Simulation summary

With rev-vdW-DF2, we obtain for the cleavage of one H atom from adsorbed CH2NC to form CHNC* and H* on the Sc/Si termination of ScSi(010) (axes chosen so that c < a < b) a C-H distance in the transition state (breaking bond) of 1.70 Å, a magnitude of the transition state's imaginary frequency (rigid slab) of 999 cm-1, a net Bader charge on the adsorbate in the transition state of -1.91 e and a zero-point correction to the forward barrier of -0.18 eV.
With PW6B95-D3(BJ)//ωB97X-D3(BJ), we obtain for the product complex of the gas-phase silylation RhCp(CO)2 + SiH4 → Rh(SiH3)(CO)2 + CpH (spin-zero state) (remark: not checked against measurements) an enthalpy at 298 K relative to the separated reactants of 32.9 kJ/mol.
Calculations on NH2 on clean anatase TiO2(101) (undissociated, 0.86 molecules/nm²) with r2SCAN+rVV10 (remark: not checked against measurements) yield an adsorption energy (negative if bound) of -1.12 eV.
With detailed balance with unit sticking on rev-vdW-DF2, we obtain for surface-bound SiCl2I2 on silicon-terminated CoSi2(111) (remark: this method missed its lab check on binding energies) a log10 of the desorption rate constant in s⁻¹ (200 °C) of 11.8, a log10 of the desorption rate constant in s⁻¹ (300 °C) of 12.7 and a log10 of the desorption rate constant in s⁻¹ (400 °C) of 13.3.
Calculations on Si-N bond breaking by H2O (H3PO4-assisted, aqueous, Si3N4 cluster model Si(NH2)3-NH2) (3 added explicit waters, c(etchant) = 1 mol/L, along the associative path) with PBE0-D3(BJ)/SMD//B3LYP-D4 (remark: this method missed its lab check; the change with temperature is unreliable; ωB97M-V's Si-N barriers are far below those from measured etch rates) yield a log10 of the Eyring rate per bond in s⁻¹ (80 °C, 1 mol/L of etchant) of 6.8 and a log10 of the Eyring rate per bond in s⁻¹ (160 °C, 1 mol/L of etchant) of 7.7.
Calculations on a Zn atom (bonded to 4 O at 1.91 to 2.00 Å) in amorphous phase of In-Ga-Zn-O with 1:1:4 cation stoichiometry (pristine, quenched model 4) with LAK on r2SCAN geometries (remark: such values missed their lab check; a learned potential made the glass) yield a quadrupole coupling C_Q of ⁶⁷Zn of 23.0 MHz.
With rev-vdW-DF2, we obtain for a single Ta adatom on bare θ-TaN(0001), ending in Ta a distance to the nearest Ta atom (at its lowest site) of 2.67 Å, a height above the clean surface's outermost atom (at its lowest site) of 2.01 Å, a Bader charge (at its lowest site) of -0.18 e and a magnitude of its Hirshfeld spin moment (at its lowest site) of 0.88 μB.
With HSE06-D3(BJ)//r2SCAN+rVV10, we obtain for the etch step (*Ge)GeHCl2 + HF(g) → *GeH + GeHCl2F(g) (HF breaking the last Ge-Ge back bond) on Ge(111), with one H on each top Ge atom (1.25 nm² cell) (remark: not checked against measurements) an adsorption energy before reaction (negative if bound) of -0.24 eV, a reaction energy (from the separated reactants to the separated products) of 0.52 eV, a reaction energy (from the separated reactants to the adsorbed products, before desorption) of 0.16 eV and a desorption energy of the gaseous product of 0.35 eV.
Calculations on the second transition state in the aqueous oxidation of the Si-Si bond of Si(SiH3)2(OH)-SiH3 (a cluster model of silicon) by HO2⁻ (6 further explicit waters, etchant at 1 mol/L, multistep oxidation; at this point: Si-O forms, Si-Si breaks, O-O breaks and H transfer) with B3LYP-D4/C-PCM yield a Si-Si distance (bond to the leaving group) of 2.503 Å and a magnitude of the imaginary frequency of 168 cm-1.
Calculations on interstitial fluorine in low-density amorphous InGaZnO4 (5.24 g/cm³) (site of a twofold-coordinated fluoride anion at charge -1, F–Zn distances of 1.96 and 2.07 Å, Fermi energy at the conduction band edge, with respect to ½F2) with HISS (remark: a learned potential made the glass; not checked against measurements; one site in one model) yield a formation energy (charge -1) of -3.89 eV.
With ωB97M-V/SMD//B3LYP-D4, we obtain for the second transition state in the aqueous cleavage of the Ta-O bond of TaO(OH)2-OTaO(OH)2 (a cluster model of Ta2O5) by HO2⁻ (keeping its O-O bond) (3 further explicit waters, etchant at 1 mol/L, a path on which the metal first binds the new group; at this point: H transfer) a Ta-O Wiberg bond order (bond to the leaving group) of 0.40, an intrinsic atomic orbital charge on the central Ta of 1.89 e and an intrinsic atomic orbital charge on the leaving O of -0.82 e.
With DFT-r2SCAN, we obtain for N interstitial migration in alpha-Ti (path: the lowest for long-range travel) a migration barrier of 2.49 eV.
With B2GP-PLYP-D3(BJ)//ωB97X-D3(BJ), we obtain for the gas-phase ion-pair formation e⁻ + CoCp(CO) → CoCp⁻ + CO⁺ + e⁻ (remark: not checked against measurements; a structure keeps a stray imaginary mode) a thermochemical threshold energy at 0 K of 15.34 eV.
Calculations on an O atom (neighbours Zn at 1.91 Å (which has 4 O), Zn at 1.95 Å (4 O), Zn at 2.00 Å (4 O), Ga at 2.08 Å (5 O)) in amorphous Ga-Zn oxide (Ga:Zn = 1:5) (defect-free, quenched sample 1) with r2SCAN ΔSCF (remark: not checked against measurements; a learned potential made the glass) yield a core-level O 1s binding-energy shift (relative to its element's mean in the defect-free film) of -0.27 eV.
Calculations on a single N-for-O substitution in an amorphous oxide with cation composition In:Ga:Zn = 1:4:1 (for E_F at the conduction band minimum and ½N2 and ½O2 reservoirs, at the oxygen site formerly bound to gallium at 1.83, 1.87 and 1.97 Å) with DD-PBE0 (remark: a learned potential made the glass; not checked against measurements, and a related check on crystals missed; a single hole may be bound too weakly; one site in one model) yield a formation energy (charge 0) of 4.93 eV.
With spin-polarized r2SCAN+rVV10 on geometries relaxed without spin, we obtain for (111)-oriented polar orthorhombic Hf0.5Zr0.5O2 (space group Pca2_1) between short-circuited (0001)-oriented ruthenium electrodes (6 cation planes thick, ordered alloy, hcp Ru strained to fit the film, abrupt single-domain model, polarization counted from cubic fluorite, with W in place of all the outermost cations and 1 O added for each outermost cation at its top interface, polarized away from the top interface) (remark: the same calculation in HSE06 missed its lab check; the film became distorted at an interface) an electron barrier (interface that the polarization points away from) of 1.71 eV, an electron barrier (interface that the polarization points toward) of 1.99 eV, a hole barrier (interface that the polarization points away from) of 2.82 eV and a hole barrier (interface that the polarization points toward) of 2.54 eV.